Q: What does revTPSS give for a substitutional La impurity at the Zr site (site 1 of 2) in Zr3HfO8 [No. 115] (16.7% La substitution) (remark: doubtful)?
A: The net spin magnetisation per cell is 0.120 μB and the maximum site-projected spin moment is 0.009 μB.

Task: estimate the DFT-LDA result for the NbTiB2(010) surface [No. 38] (thickness t = 9.8 Å) (remark: doubtful: it includes the strain energy of another functional's geometry).
Answer: specific surface energy 3.88 J/m^2